{"compound": "c-BN", "system": "defect pair of N-site S and B-site Si, charge 0, Cs symmetry", "method": "RPBE at r2SCAN's lattice", "remark": "may depend on the cell's size and k-points", "smallest bond length r(Si–N) at the defect centre [Å]": 1.655}
{"compound": "Ru(0001), with a full layer of H in fcc hollows", "system": "Si atom (in a molecule with no bond to the surface; bonded to N and 3 C) of intact adsorbed SiMe3(NEt2), coverage 0.99 per nm²", "method": "r2SCAN+rVV10", "remark": "at best metastable, as a reacted form is lower", "silicon–nitrogen bond length [Å]": 1.74, "silicon–carbon bond length [Å]": 1.87, "Δz above the uppermost heavy atom of the adsorbate-free surface [Å]": 4.9}